DFT results

DFT-HSE06 gives Co substituting for Bi (Co_Bi) in tellurobismuthite (Bi2Te3) (remark: this charge state isn't settled) a nearest-neighbour Co–Te distance, charge state -1 of 2.80 Å and a Co off-site displacement, q = -1 of 0.17 Å.